Computed values

DFT (r2SCAN) gives Ta4Mn5CoAl2 (C2/m) a volume of 14.2 Å³/atom.